Computed values

amorphous SiO2 with 4.1 OH per nm², reaction O-[C3H9Si]* + Zr(NMe2)4 → O-Zr(NMe2)3* + [C3H9Si]NMe2 (Zr(NMe2)4 = tetrakis(dimethylamido)zirconium) at a full inhibitor layer of (dimethylamino)trimethylsilane (bound by SiMe3(NMe2) + H* → SiC3H9* + C2H7N; 2.8 per nm²), less one molecule per cell,, 1.45 nm² cell; r2SCAN+rVV10 (remark: one patch of a glass that a learned potential made; the slab has a lower form); transition-state Si–N distance (reacting atoms) 2.57 Å; transition-state Zr–O distance (reacting atoms) 3.62 Å; transition-state Si–O distance (reacting atoms) 1.75 Å; transition-state Zr–N distance (reacting atoms) 2.18 Å